DFT results

ordered BaZr$_{0.75}$Ti$_{0.25}$O$_{3}$ (P4/mmm), free holes by HSE06+SOC => 300 K Seebeck coefficient when doped to 1e+18 carriers per cubic centimeter 742 uV/K, 300 K Seebeck coefficient when doped to 1e+19 carriers per cubic centimeter 544 uV/K, 300 K Seebeck coefficient when doped to 1e+20 carriers per cubic centimeter 346 uV/K, 300 K Seebeck coefficient when doped to 1e+21 carriers per cubic centimeter 154 uV/K
BaInAlF6 (P3m1), electrons by HSE06+SOC => 300 K Seebeck coefficient when doped to 1e+18 carriers per cubic centimeter -583 uV/K, 300 K Seebeck coefficient when doped to 1e+19 carriers per cubic centimeter -388 uV/K, 300 K Seebeck coefficient when doped to 1e+20 carriers per cubic centimeter -212 uV/K, 300 K Seebeck coefficient when doped to 1e+21 carriers per cubic centimeter -77 uV/K
TmCuPb (P6$_{3}$mc), free holes by DFT-HSE06 => 300 K Seebeck coefficient when doped to 1e+18 carriers per cubic centimeter -10 uV/K, 300 K Seebeck coefficient when doped to 1e+19 carriers per cubic centimeter -10 uV/K, 300 K Seebeck coefficient when doped to 1e+20 carriers per cubic centimeter -10 uV/K, 300 K Seebeck coefficient when doped to 1e+21 carriers per cubic centimeter 0 uV/K
Ca$_{2}$PN$_{3}$ (Cmce), conduction-band electrons by HSE06+SOC => 300 K Seebeck coefficient when doped to 1e+18 carriers per cubic centimeter -438 uV/K, 300 K Seebeck coefficient when doped to 1e+19 carriers per cubic centimeter -246 uV/K, 300 K Seebeck coefficient when doped to 1e+20 carriers per cubic centimeter -106 uV/K, 300 K Seebeck coefficient when doped to 1e+21 carriers per cubic centimeter -54 uV/K
PdGeS$_{3}$ (C2/m), conduction-band electrons by HSE06+SOC => 300 K Seebeck coefficient when doped to 1e+18 carriers per cubic centimeter -497 uV/K, 300 K Seebeck coefficient when doped to 1e+19 carriers per cubic centimeter -302 uV/K, 300 K Seebeck coefficient when doped to 1e+20 carriers per cubic centimeter -132 uV/K, 300 K Seebeck coefficient when doped to 1e+21 carriers per cubic centimeter -49 uV/K
SiS2 (P21/c), holes by r2SCAN+SOC => 300 K Seebeck coefficient when doped to 1e+18 carriers per cubic centimeter 700 uV/K, 300 K Seebeck coefficient when doped to 1e+19 carriers per cubic centimeter 502 uV/K, 300 K Seebeck coefficient when doped to 1e+20 carriers per cubic centimeter 308 uV/K, 300 K Seebeck coefficient when doped to 1e+21 carriers per cubic centimeter 133 uV/K
CdC$_{2}$O$_{4}$·3H$_{2}$O (P$\bar{1}$), free holes by r2SCAN+SOC (remark: The holes are so heavy that they may hop rather than move in bands, which the calculation assumes) => 300 K Seebeck coefficient when doped to 1e+18 carriers per cubic centimeter 763 uV/K, 300 K Seebeck coefficient when doped to 1e+19 carriers per cubic centimeter 565 uV/K, 300 K Seebeck coefficient when doped to 1e+20 carriers per cubic centimeter 366 uV/K, 300 K Seebeck coefficient when doped to 1e+21 carriers per cubic centimeter 164 uV/K
Zn$_{3}$Al$_{2}$SeS$_{5}$ (R3), free holes by r2SCAN+SOC => 300 K Seebeck coefficient when doped to 1e+18 carriers per cubic centimeter 606 uV/K, 300 K Seebeck coefficient when doped to 1e+19 carriers per cubic centimeter 409 uV/K, 300 K Seebeck coefficient when doped to 1e+20 carriers per cubic centimeter 217 uV/K, 300 K Seebeck coefficient when doped to 1e+21 carriers per cubic centimeter 60 uV/K